cubic titanium monocarbide (TiC) [Fm-3m, #225], I at a vacancy trap on the Ti sublattice | r²SCAN+rVV10 on rescaled r²SCAN geometries (remark: not checked against measurements; the small cell strains the interstitial, raising its energy; the lone vacancy reconstructs, with host C displaced off the lattice sites) | log₁₀ c_v for 50% I trapping at 100 °C (c_v in vacancies per host atom) -83.3 | log₁₀ c_v for 50% I trapping at 400 °C (c_v in vacancies per host atom) -45.6 | log₁₀ c_v for 50% I trapping at 800 °C (c_v in vacancies per host atom) -28.1
cubic trinickel silicide (Ni3Si) [Pm-3m, #221], I at a vacancy trap on the Si sublattice | RPBE on rescaled r²SCAN geometries (remark: not checked against measurements; the lowest interstitial has a host atom off its site, which may take a high barrier to reach; the whole cell distorts with the interstitial, so it may depend much on the cell's size; the small cell strains the interstitial, raising its energy) | log₁₀ c_v for 50% I trapping at 100 °C (c_v in vacancies per host atom) -80.1 | log₁₀ c_v for 50% I trapping at 400 °C (c_v in vacancies per host atom) -43.8 | log₁₀ c_v for 50% I trapping at 800 °C (c_v in vacancies per host atom) -26.9